First-principles data

Task: estimate the HISS result for Ir4As4TeSe3 (R3, #146).
Answer: theoretical lowest direct bandgap 2.762 eV

Task: estimate the HSE06 result for Sc2N (R-3m, #166) (remark: doubtful: it includes the strain energy of another functional's geometry).
Answer: structural energy difference relative to the P63mc form 7.12 meV atom⁻¹

Q: What does OFR2 give for MgYPdRh (F-43m, #216) (lattice parameters set to MgYPdAu values)?
A: The average band velocity magnitude at E_F is 4.662 10⁵ m/s.

Task: estimate the r2SCAN result for w-boron nitride ([1-100]–[11-20] shear strain: +2.25%).
Answer: lowest zone-center optical phonon frequency (negative if imaginary) 486.2 cm-1, relative permittivity ε_r (electronic contribution, averaged over directions) 4.464 and polarization-averaged long-wavelength refractive index 2.113
Experimentally, unstrained BN (cubic (zincblende), F-43m) has a refractive index of 2.117 (at 589 nm, 300 K). Experimentally, unstrained BN (cubic, F-43m) has an electronic permittivity of 4.5 (300 K).

Q: What does LDA (VWN) give for ZrZnSn2 (P4/mmm, #123) (at a pressure of 1.5 GPa)?
A: The density of states within about 0.2 eV of the Fermi energy is 0.557 states/eV per atom and the average band velocity magnitude at E_F is 6.643 10⁵ m/s.

Task: estimate the r2SCAN-L result for Mg6Ga2N (Fm-3m, #225).
Answer: density of states within about 0.2 eV of the Fermi energy 0.433 states/eV per atom

Q: What does r2SCAN give for sodium trisulfide (Fdd2, #43)?
A: The E_form is -0.81 eV/atom.
In the lab, Na2S3 (phase not stated) shows a formation enthalpy of -103.4 kcal/mol (298 K).

Task: estimate the r2SCAN result for Na3TaSe4 (I-42m) (remark: without LO-TO splitting).
Answer: highest optical phonon frequency at Γ 276 cm-1

Q: What does r2SCAN+rVV10 give for Cd2Sn2S3Te (Amm2, #38) (remark: doubtful: it relaxed to a cell whose proportions differ from the given one's by over 8%)?
A: The average volume per atom is 23.9 Å³/atom.

Task: estimate the DD-RSH-CAM result for Na2PbI4 (Cmmm) (+2.4% biaxial strain in the (001) plane, other dimensions held).
Answer: theoretical band-gap energy 4.58 eV

Task: estimate the PBEsol result for Ni3Al2Sn (P-3m1).
Answer: bulk modulus K 161 GPa

Q: What does AM05 give for HfZr2S6 (C2/m, #12)?
A: The theoretical band-gap energy is 0.92 eV.

Task: estimate the PBEsol result for CoSnCl6 (R-3, #148).
Answer: stiffness matrix element C44 28.86 GPa, maximum zone-centre phonon frequency ω_max of the modelled cell 277.0 cm-1, maximum local spin moment 2.429 μB, Voigt-Reuss-Hill Poisson ratio ν_VRH 0.211, longitudinal acoustic velocity (polycrystalline average) 4.027 km/s and v_t (polycrystal) 2.436 km/s

Task: estimate the PBEsol result for LaCoAl4Ge2 (R-3m, #166) (remark: without LO-TO splitting).
Answer: highest optical phonon frequency at Γ 337 cm-1

Q: What does rev-vdW-DF2 give for Na2SrSbH (P4/mmm)?
A: The theoretical band-gap energy is 0.24 eV.

Task: estimate the MACE-MPA-0 (machine-learned potential) result for V2ZrN (Cmmm) (remark: doubtful: the cell is unstable against strain in DFT).
Answer: arithmetic mean of the Voigt and Reuss shear moduli 44.31 GPa, Young's modulus (Voigt–Reuss–Hill average) 120.8 GPa, Voigt-Reuss-Hill Poisson ratio ν_VRH 0.363, longitudinal acoustic velocity (polycrystalline average) 5.751 km/s, v_t (polycrystal) 2.666 km/s and elastic Debye temperature θ_D 372.8 K

Task: estimate the LDA result for TiWN (P31m, #157) (remark: doubtful: it includes the strain energy of another functional's geometry).
Answer: E_form -1.15 eV/atom

Task: estimate the WC result for YZnSbO (P4/nmm, #129).
Answer: theoretical band-gap energy 0.20 eV

Task: estimate the r2SCAN result for Ir3Ge (I4/mcm, #140).
Answer: density 18.89 g/cm³, average nearest-neighbour interatomic distance 2.519 Å, lattice parameter a 5.282 Å, unit-cell edge length c 8.184 Å and mean first-shell distance at the Ir site 2.769 Å

Task: estimate the r2SCAN+D3(BJ) result for AgPCO (P2_1/m, #11).
Answer: conduction-band effective mass 0.66 m_e

Q: What does HSE06 give for SrCaNI (P-3m1, #164) (under biaxial strain of -1.5% in the (0001) plane)?
A: The theoretical band-gap energy is 3.09 eV.

Task: estimate the PET-OMAD-S (machine-learned potential) result for B3AlNSb3 (R3m, #160).
Answer: lowest zone-center optical phonon frequency (negative if imaginary) -275.6 cm-1

Task: estimate the rVV10 result for BeZnI2Br2 (C2, #5).
Answer: arithmetic mean of the Voigt and Reuss shear moduli 5.78 GPa, Young's modulus (Voigt–Reuss–Hill average) 14.93 GPa, maximum zone-centre phonon frequency ω_max of the modelled cell 451.1 cm-1, ΔE_mix vs. I222 BeZnI4 and I222 BeZnBr4 3.404 meV atom⁻¹ and Voigt-Reuss-Hill Poisson ratio ν_VRH 0.292

Task: estimate the HSE06 result for CaSnSe2 (P4/mmm).
Answer: average volume per atom 26.8 Å³/atom